[DFT-r2SCAN] Ca4Ni3C5 (space group C2/m), (100) surface, ending in Ca over C: surface formation energy = 1.06 J m⁻²
[r²SCAN with HSE06 band edges] wurtzite AlN (space group P63mc), interstitial Na, in the growth that favours it most (remark: further charges may be stable): ΔE_f(q = +1) with the Fermi energy at the VBM = 1.81 eV
[DFT-HSE06] gallium(III) antimonide (GaSb), Si hopping between interstitial positions, q = 0: migration energy E_m for 3D transport = 0.47 eV
[DFT-HSE06] Co2Mn3O8 (space group Pmn2_1), (110) surface plane, O termination above Mn (out of MnO), O (out of MnO2), MnO (out of MnO2), O (out of MnO), O and MnO, from the bulk band edges: conduction band minimum below the vacuum level = 4.67 eV